[r2SCAN on HSE06 geometries] 4H-SiC (space group #186), O–Sc defect pair (O_C–Sc_Si), 4H polytype, charge 0, spin 1/2, on the hexagonal site of C and the quasi-cubic site of Si, about C1 symmetry, nucleus: Sc with 1 O at 2.05 Å and 3 C at 2.11 to 2.15 Å, part of the defect, 3.05 Å from the atom with the most spin (remark: not checked against measurements): quadrupole coupling eQVzz/h of ⁴⁵Sc = 14.5 MHz
[r2SCAN on HSE06 geometries] Si2N2O (space group #36), Sc-for-Si substitution (Sc_Si), charge +1, spin 1, about C1 symmetry, nucleus: Sc with 1 O at 1.85 Å and 4 N at 1.97 to 2.87 Å, part of the defect, 2.17 Å from the atom with the most spin (remark: not checked against measurements; the sign means little, as η is near 1): quadrupole coupling eQVzz/h of ⁴⁵Sc = 51.0 MHz
[DD-PBE0 on HSE06 geometries] monoclinic HfO2 (space group P21/c), F on O's site next to Sc on Hf's site, charge +1, spin 1/2, on the O site with 3 Hf at a mean 2.08 Å, about C1 symmetry, nucleus: Sc with 6 O at 2.09 to 2.21 Å and 1 F at 2.19 Å, part of the defect, 2.16 Å from the atom with the most spin (remark: not checked against measurements): quadrupole coupling eQVzz/h of ⁴⁵Sc = -16.7 MHz
[HSE06] AlN, Sc–H defect pair (Sc_Al–H_i), charge 0, spin 1/2, about Cs symmetry, nucleus: Sc with 1 H at 2.03 Å and 4 N at 2.05 to 2.11 Å, part of the defect, 2.03 Å from the atom with the most spin (remark: not checked against measurements; this charge is never the stable one): quadrupole coupling eQVzz/h of ⁴⁵Sc = -16.0 MHz, field-gradient asymmetry η = 0.81